{"formula": "beta-silicon nitride", "sg": "P63/m", "case": "C(N)-Hf(Si) complex", "xc": "HSE06", "remark": "some electrons of C_N–Hf_Si(-2) may be the host's own", "net spin moment (charge -2) [μB]": 1}